Simulation summary

| crystal | space group | case | functional | remark | result |
|---|---|---|---|---|---|
| CaCoPdGe2 | I-4m2, no. 119 | - | HSE12 | - | near-Fermi-level density of states (DOS, window half-width ≈ 0.4 eV) 0.314 states/eV per atom; spin polarisation near the Fermi level 4.59 %; largest atomic spin magnetic moment 1.891 μ_B |
| BaSbO2Cl | Cmcm, no. 63 | - | sX-LDA | - | computed lowest direct band-gap energy E_dir 3.535 eV |
| RbAgInCl6 | C2 | (100) surface, 6.9 Å film | DFT-HSE06 | doubtful: it includes the strain energy of another functional's geometry | E_surf 0.09 J/m² |
| HfNb2Sn(010) slab | P21/m, no. 11 | 3.6 Å thick layer | DFT-r2SCAN | - | WF 3.63 eV |
| RuWO5 | Pmma | neutral Ru-on-W antisite, 28-atom cell | r2SCAN+rVV10 | - | near-Fermi-level density of states (DOS, window half-width ≈ 0.4 eV) 0.365 states/eV per atom |
| Mg2YGe2 | I4/mmm, no. 139 | - | DFT-r2SCAN | - | near-Fermi-level density of states (DOS, window half-width ≈ 0.4 eV) 0.382 states/eV per atom |
| MoPt9In2 | P4/mmm, no. 123 | Cu_Pt (site 3 of 4), 1 out of 18 | r2SCAN+SOC | - | ΔE_sub 0.24 eV |
| Sc5In4Ga | P4/mmm | (110) surface, 9.0 Å film | DFT-HSE06 | - | computed bandgap 0.00 eV |
| Ba2IrPdIn4(010) slab | Amm2, no. 38 | 4.5 Å thick layer | DFT-r2SCAN | - | WF 2.71 eV |
| Cd5S4Se | I-4, no. 82 | neutral V_Cd (next to 4 S), 30-atom supercell | DFT-HSE06 | doubtful | net spin magnetization integrated over the cell 1.998 μ_B |
| MgRh3In2(11-20) slab | P-3m1, no. 164 | 8.9 Å thick layer | PET-OMat-S (machine-learned potential) | - | E_surf 1.36 J/m² |
| KAsSeO6 | P312, no. 149 | - | HSE12s | - | computed lowest direct band-gap energy E_dir 5.576 eV |